3C-SiC [F-43m], Sr on C's site, charge +4, no free-carrier scattering by HSE06 (partly with r2SCAN force constants) + T-matrix and Boltzmann transport (remark: the same calculation in r2SCAN missed its lab check on dopants that give free carriers; the defect's scattering is probably a little low; rough, as it's largely extrapolated to long waves; from a small supercell, whose images affect the defect strongly; rough, as an atom is too loosely held to be harmonic) => lattice thermal conductivity κ$_{L}$ (300 K, 1e21 defects/cm³) 35.6 W/m-K
zinc-blende InAs [F-43m], Sn on In's site, charge +1, no free-carrier scattering, 1e20 defects/cm³ by r2SCAN + T-matrix and Boltzmann transport (remark: this method missed its lab check on dopants that give free carriers; the defect's scattering is probably a little low; the host's gap nearly or wholly closes in this functional) => lattice thermal conductivity κ$_{L}$ at 300 K including only the force-constant perturbation of the defect 22.0 W/m-K